First-principles data

At the r2SCAN level, Zr$_{15}$GaSi$_{16}$ (space group C2) shows a magnetic moment of 0.00 μB/atom.
At the r2SCAN level, SmBi$_{3}$O$_{6}$ (space group P2$_{1}$/c) (remark: 4f moments left out) shows a magnetic moment of 0.00 μB/atom.
At the r2SCAN level, La$_{2}$O$_{2}$(CO$_{3}$) (space group C2/c) shows a magnetic moment of 0.00 μB/atom.
According to r2SCAN, CuGePS (space group Pmn2$_{1}$) has a magnetic moment of 0.00 μB/atom.
At the r2SCAN+rVV10 level, Sc$_{6}$Se$_{2}$S$_{3}$ (space group C2/m) shows a magnetic moment of 0.00 μB/atom.
At the r2SCAN level, Mg$_{2}$CoGa$_{3}$ (space group Cmcm) (remark: the magnetic order is undecided) shows a magnetic moment of 0.00 μB/atom.
At the PBEsol level, PtPb2 (space group I4/mcm) shows a magnetic moment of 0.00 μB/atom.
At the r2SCAN+rVV10 level, Sr$_{3}$TaO$_{6}$ (space group P2$_{1}$/c) (remark: the magnetic order is undecided) shows a magnetic moment of 0.10 μB/atom.
According to r2SCAN, YNi$_{4}$As (space group Cmmm) has a magnetic moment of 0.00 μB/atom.
At the r2SCAN level, Pt7Al (space group Fm-3m) shows a magnetic moment of 0.00 μB/atom.
At the r2SCAN level, ordered Sc$_{1.5}$Ga$_{0.5}$N (space group P6$_{3}$/mmc) shows a magnetic moment of 0.00 μB/atom.
According to r2SCAN, ScReAl (space group Cmcm) has a magnetic moment of 0.00 μB/atom.
According to HSE06, CuAu-ordered Ga2SbAs (space group P-4m2) has a magnetic moment of 0.00 μB/atom.
According to r2SCAN+rVV10, post-perovskite NaIrO$_{3}$ (remark: the magnetic order is undecided) has a magnetic moment of 0.03 μB/atom.
At the r2SCAN level, TaNb$_{2}$AlB$_{8}$ (space group P6/mmm) shows a magnetic moment of 0.00 μB/atom.
At the PBEsol level, Tl$_{2}$PbBi (space group P4mm) shows a magnetic moment of 0.00 μB/atom.